Computed values

With r2SCAN+rVV10, we obtain for the reaction Cl* + H* → HCl(g) (recombinative desorption) at two bonded surface atoms (In-Cl and P-H) on otherwise clean InP(111)A-(2×2) (1.80 nm² cell) a TS distance between the Cl and H atoms that become bonded of 1.55 Å, a d(P–H) at the TS (bond cleaved) of 1.74 Å, a d(In–Cl) at the TS (bond cleaved) of 2.77 Å and a lower limit of the transition-state imaginary frequency of 450 cm-1.